Compound & Symmetry & System & Method & E(+1/0) - E$_{VBM}$ [eV] & E$_{CBM}$ - E(+1/0) [eV] \\
\hline
rhombohedral CuGePS & R3m, #160 & Mg replacing Cu (Mg$_{\mathrm{Cu}}$) & r²SCAN with HSE06 band edges & 0.62 & 0.03 \\